CH₃C(CH)N* → CH₂C(CH)N* + H* on Mo(111) by harmonic transition-state theory on r²SCAN+rVV10//rev-vdW-DF2 (remark: the same calculation in rev-vdW-DF2 missed its lab check on barriers) => log10 of the rate constant of the forward reaction in s⁻¹ at 200 °C 3.3, log10 of the rate constant of the forward reaction in s⁻¹ at 300 °C 4.9, log10 of the rate constant of the forward reaction in s⁻¹ at 400 °C 6.0, log10(k_rev/s⁻¹) at 300 °C, per site at unit coverages 3.5
gas-phase dissociative electron attachment e⁻ + Hf(NHMe)(OMe)3 → Hf(NHMe)(OMe)2⁻ + OCH3 by PBE0-D3(BJ)//ωB97X-D3(BJ) (remark: not checked against measurements) => reaction threshold energy from thermochemistry at 0 K 4.69 eV
amorphous mixed oxide of indium, gallium and zinc in the atomic proportions 1:3:2, Ga atom (neighbours O at 1.83, 1.85, 1.86 and 1.90 Å; nearest metal Zn at 2.90 Å; 4.49 Å from the defect) at an O vacancy (charge +1; the missing O was bonded to 2 In, 1 Ga and 1 Zn; nearest metals In at 2.1 Å, Zn at 2.2 Å, In at 2.4 Å, Ga at 3.0 Å and Zn at 3.1 Å) by LAK on r²SCAN geometries (remark: a learned potential made the glass; this form is never the stable one in HSE06) => s-projected atomic spin population (PAW sphere) 0.005 electrons, p-projected spin density integrated over the atomic PAW sphere 0.004 electrons, on-site d spin population (PAW sphere) 0.001 electrons
amorphous In-Ga-Zn oxide (In:Ga:Zn = 5:1:6), O atom (bonded to 1 In, 1 Ga and 1 Zn; 3.27 Å from the defect) at an O vacancy holding one H (charge -1; as H on metal; the missing O was bonded to 2 In and 2 Zn; nearest metals Zn at 2.0 Å, Zn at 2.1 Å, In at 2.1 Å, In at 2.3 Å and In at 3.7 Å) by LAK on r²SCAN geometries (remark: such values missed their lab check; a learned potential made the glass; metals trap two of the electrons, and in HSE06 such forms are almost never as stable as charge +1; includes a lasting rearrangement of the glass) => ¹⁷O quadrupolar coupling constant C_Q 4.96 MHz
iridium monosilicide (IrSi) [Pnma], 0.2 at.% excess Si by RPBE + transition-state theory with r²SCAN vibrations (remark: the same calculation in r2SCAN missed its lab check on diffusion in compounds; the perfect crystal would probably distort at 0 K; a lower path may exist; the crystal distorts easily, so it may depend on the cell; may not be converged with the cell's size) => -d ln D/d(1/k_BT) at 300 °C, D being the net-transport (not tracer) diffusivity of Ir along a 2.78 eV, log10 D_Ir (cm²/s) at 100 °C, ∥ a, net transport, not tracer -41.1, log10 D_Ir (cm²/s) at 300 °C, ∥ a, net transport, not tracer -27.9, log10 D_Ir (cm²/s) at 400 °C, ∥ a, net transport, not tracer -24.3
tantalum nitride (TaN) [P6̄m2], W impurity, rich limits set by the pure elements or spontaneous vacancies, ignoring other compounds by r2SCAN (remark: this method missed its lab check) => Ta-rich equilibrium activation enthalpy of diffusion via V_Ta, with its most stable site as the zero of energy 7.24 eV, equilibrium E_a for Ta-vacancy-assisted diffusion from the ground-state site, N-rich 4.58 eV
vertical heterostructure of bottom MoS₂ (AbA), middle WS₂ (BcB) and top MoS₂ (AbA) monolayers, sites lettered from the bottom, anions in capitals, strained to a common lattice by r²SCAN+rVV10 (remark: not checked against measurements) => layer 2 contribution to the CBM (layers counted from the bottom) 0.00 %, layer 3 contribution to the CBM (layers counted from the bottom) 50 %
α-quartz silica [P3₂21], Ge_Si-B_Si, charge 0, spin 1/2, about C1 symmetry, nucleus: Si with 4 O at 1.61 to 1.62 Å, 3.92 Å from the atom with the most spin by PBEsol on HSE06 geometries => Voronoi atomic spin population ρ 0.000 electrons
CH₂OH* → HCHO* + H* on the Si-terminated TaSi₂(101̄2) surface by harmonic transition-state theory on r²SCAN+rVV10//rev-vdW-DF2 (remark: the same calculation in rev-vdW-DF2 missed its lab check on barriers) => log10 of the rate constant of the forward reaction in s⁻¹ at 200 °C 5.3, log10 of the rate constant of the forward reaction in s⁻¹ at 300 °C 6.6, log10 of the rate constant of the forward reaction in s⁻¹ at 400 °C 7.5
wurtzite CoO(0001) with 5.7 bridging OH per nm² (a model of cobalt's native oxide), reaction O-H* + Ru(EtCp)2 → O-Ru(EtCp)* + EtCpH (Ru(EtCp)2 = bis(ethylcyclopentadienyl)ruthenium) at a full inhibitor layer of acetylacetone (enol) (bound by Hacac + OH* → C5H7O2* + H2O; 2.8 per nm²), 1.40 nm² cell by rev-vdW-DF2//r²SCAN+rVV10 (remark: not checked against measurements; other bonds change too; this method nearly closes the oxide's gap) => ΔE, separated reactants → adsorbed products 2.67 eV, reaction energy from the separated reactants to the separated products 2.34 eV
gas-phase SiH₄ activation by RhCl(CO) through oxidative addition to yield RhH(SiH₃)Cl(CO) by PBE0-D3(BJ)//ωB97X-D3(BJ) (remark: the same calculation in ωB97M-V missed its lab check on activation energies) => enthalpy barrier at 298 K with respect to the free reactants on the triplet potential energy surface 46.9 kJ/mol
amorphous ternary oxide containing indium and gallium in a mole ratio of 1 to 1, O atom (of those within 4 Å) whose 1s level changes most at an O vacancy holding one H (charge +1) by LAK on r²SCAN geometries (remark: such values missed their lab check; a learned potential made the glass; some sites include a lasting rearrangement of the glass) => ¹⁷O NMR quadrupolar coupling magnitude abs(C_Q), averaged over 12 sites 3.64 MHz, ¹⁷O NMR quadrupolar coupling magnitude abs(C_Q), lowest of 12 sites 1.44 MHz, 12-site maximum of the magnitude of C_Q = eQV_zz/h for O-17 5.70 MHz, variability (1 SD) in the magnitude of the ¹⁷O QCC (C_Q) across 12 sites 1.49 MHz
wurtzite Al₀.₆₇Sc₀.₃₃N with 12.5% Gd on the cation sublattice, stress-free, one quasi-random Al26Sc16Gd6N48 cell, uniform polarization reversal through the layered hexagonal structure by PBEsol (remark: not checked against measurements) => ferroelectric switching barrier 78.3 meV per formula unit, energy of the switched state relative to the initial state, with the dopant sites unchanged 9.5 meV per formula unit
N_O in amorphous In-Ga-Zn-O (In:Ga:Zn = 2:1:1), charge +1, as N bonded to an O, with O bonded to In at 2.22 Å, In at 2.28 Å, In at 2.42 Å, and N bonded to In at 2.13 Å, In at 2.13 Å, In at 2.15 Å by r2SCAN (remark: a learned potential made the glass) => oxygen–nitrogen bond length 1.491 Å, wavenumber of the highest harmonic normal mode of the defect in a frozen host 838 cm^-1, q_Bader of that O -0.88 e, q_Bader of that N -0.84 e
amorphous AlF3, reaction Al(hfac)2* + F* + Hhfac(g) → Al(hfac)3* + HF(g) at a top Al atom (originally bonded to 5 F), 1.39 nm² cell by HSE06-D3(BJ)//r²SCAN+rVV10 (remark: not checked against measurements; a state may be metastable; crowded by its periodic images; one site of one small amorphous model) => ligand uptake energy (negative = exothermic) 0.72 eV
the aqueous cleavage of the Si-N bond of Si(NHSiH3)3-NH2 (a cluster model of silicon nitride) by HF with acetic acid, 3 further explicit waters, etchant at 1 mol/L, its parts already together, associative path by ωB97M-V/C-PCM//B3LYP-D4 (remark: this method missed its lab check; ωB97M-V's Si-N barriers are far below those from measured etch rates) => overall free-energy barrier ΔG‡ (25 °C, largest climb from the reactants or any earlier minimum) 24.3 kJ/mol, lg(k/s⁻¹) per bond from Eyring theory at 25 °C and c(preassociated etchant) = 1 mol/L 8.5
the reaction CH3I* → CH3* + I* on Ni(111) by rev-vdW-DF2 (remark: this method missed its lab check) => energy barrier for the surface reaction from the adsorbed initial state 0.51 eV, transition-state level on the energy profile, with the gas-phase reactant as zero -0.46 eV
the reaction SiH2Br* → SiH2* + Br* on Si-terminated tetragonal MoSi2(112) by harmonic transition-state theory on optB88-vdW//rev-vdW-DF2 (remark: the same calculation in rev-vdW-DF2 missed its lab check on barriers) => log10 of the rate constant of the forward reaction in s⁻¹ at 200 °C 7.1, log10 of the rate constant of the forward reaction in s⁻¹ at 300 °C 8.0, log10 of the rate constant of the forward reaction in s⁻¹ at 400 °C 8.6, log10(k_rev/s⁻¹) at 300 °C, per site at unit coverages 4.3
Si(100)-(2×1), with one H on each dimer atom, surface Si atom (bonded to 3 Si, and to Ru of the adsorbate; 1.3 Å below the adsorbate-free surface's top heavy atom; one of 2 alike) beside the adsorbed product of the step Si-H* + RuCp2 → Si-Ru(C5H5)* + CpH, coverage 0.85 per nm² by PBEsol ΔSCF on r²SCAN+rVV10 geometries (remark: its lab check passed, but had no case like this; the product may have lower forms) => Si 2p3/2 BE (vs. E_vac of the adsorbate-free surface, one-point calibration to experiment) 103.72 eV, Si 2p3/2 CLS relative to the substrate component -0.27 eV
amorphous form of Ga₂O₃, Ga atom (with a share of the trapped electrons; neighbours O at 1.90, 1.91 and 1.92 Å; nearest metal Ga at 2.41 Å; 1.71 Å from the defect) at an O vacancy holding one H (charge -1; as H on metal; the missing O was bonded to 3 Ga; nearest metals Ga at 1.7 Å, Ga at 1.9 Å, Ga at 2.3 Å, Ga at 3.4 Å and Ga at 3.6 Å) by r²SCAN ΔSCF (remark: not checked against measurements; a learned potential made the glass; metals trap two of the electrons, and in HSE06 such forms are almost never as stable as charge +1; without the cell's charged background, about 0.2 eV higher per unit of positive charge) => Ga 2p binding energy relative to the average for gallium in the defect-free film -0.49 eV
low-density amorphous InGaZnO₄ (4.75 g/cm³), O atom (bonded to 1 Ga and 2 Zn at 1.78 to 1.97 Å), defect-free, quenched sample 1 by LAK on r²SCAN geometries (remark: such values missed their lab check; a learned potential made the glass) => ¹⁷O quadrupolar coupling constant C_Q 5.07 MHz
Mo-site Al in the Mo(110)/a-Al₂O₃/Mo(110) junction enriched in O by 6.2 atoms/nm², 1.0 Å from the electrode's outer plane at interface 1, at a site bonded to 6 Mo + 3 O, 8.9×10¹³ per cm² by r2SCAN (remark: one site in one model; not checked against measurements) => formation energy at the electrode's Fermi level (against fcc Al and bcc Mo) -1.07 eV
aluminum nitride (AlN), point defect C_Al, charge -1, C relaxed off the site, no free-carrier scattering, 1e20 defects/cm³ by HSE06 (partly with r²SCAN force constants) + T-matrix and Boltzmann transport (remark: the same calculation in r2SCAN missed its lab check on dopants that give free carriers; the defect's scattering is probably a little low) => κ_L (⊥ c, 300 K) 179 W m⁻¹ K⁻¹, lattice contribution to the thermal conductivity in the c direction at room temperature 171 W m⁻¹ K⁻¹
SiCl₃F adsorbed at the Ru/Si-terminated (110) face of CsCl-type RuSi by r²SCAN+rVV10//rev-vdW-DF2 (remark: the same calculation in rev-vdW-DF2 missed its lab check) => E_ads (negative if bound) -0.49 eV, E_form using HF, SiH₄, HCl and H₂ gases as references -4.35 eV
β-Si3N4(0001) with 6.0 OH and 6.0 NH per nm², carrying the product of Mo(CO)6 → Mo(CO)5* + CO, reaction Mo(CO)5* + H2 → Mo(CO)4(H2)* + CO, 1.50 nm² cell by rev-vdW-DF2//r²SCAN+rVV10 (remark: not checked against measurements; the slab has a lower form) => ΔE, separated reactants → adsorbed products 0.84 eV, reaction energy from the separated reactants to the separated products 1.02 eV, E_des of the gaseous product 0.19 eV
bare Pt(111), MoO2Br2 adsorbed, 1.07 nm² cell by rev-vdW-DF2//r²SCAN+rVV10 (remark: this method missed its lab check on desorption; its electronic state is in doubt; the adsorbed molecule has a nearly broken bond) => ΔE_ads for the molecularly adsorbed state (negative = stable) -1.58 eV
indium phosphide (InP) [F4̄3m], thallium on an indium site at an antiphase domain boundary lying on (110), after sliding sideways from the ideal structure, charge 0 by HSE06 on r²SCAN geometries (remark: not checked against measurements) => ΔE_seg (site adjacent to the fault plane, nearest position, negative = segregation favored) -0.289 eV
NH₃-mediated Si–O bond scission in the SiO₂ model cluster Si(OSiH₃)₂F-OSiH₃ in water, 3 further explicit waters, etchant at 1 mol/L, an alternative to the lowest path found, associative path by r²SCAN-D4/SMD//B3LYP-D4 (remark: this method missed its lab check; the vibrations don't confirm a saddle) => overall free-energy barrier ΔG‡ (25 °C, largest climb from the reactants or any earlier minimum) 67.0 kJ/mol
one F atom on free-standing monolayer h-BN with a single B vacancy, at a site where it displaces an atom of the sheet by r²SCAN+rVV10 (remark: bonds of the sheet break open; new bonds form within the sheet) => distance from the centre plane of the sheet 1.65 Å, lateral offset from the center of the defect 1.90 Å, nearest-neighbor distance from guest F to sheet B 1.35 Å
gaseous Pd(allyl), name: (allyl)palladium by ωB97M-V//ωB97X-D3(BJ) (remark: lacks the spin-orbit correction) => E_anion(relaxed) − E_anion(vertical attachment) for an anion that rearranges -0.54 eV
monoclinic zirconium dioxide [P2₁/c], point defect Te_O, on the O site with 3 Zr neighbours at a mean 2.09 Å, net spin 0 μB at charge +8 and 1 μB at charge +7 by HISS (remark: it has rearranged away from the named sites; one charge is never the lowest (negative U); an unsure charge correction; such values missed their lab check) => reorganization energy in charge state +8, from the optimized geometry of charge state +7 2.46 eV, reorganization energy in charge state +7, from the optimized geometry of charge state +8 2.45 eV
CCHCHCC on the Al/Ir-terminated (110) surface of IrAl by rev-vdW-DF2 => q_ads (Bader) -1.60 e, ΔΦ_ads at an area of 1.02 nm² per adsorbate -0.53 eV, upper end of the adsorbate's harmonic vibrational spectrum 3087 cm^-1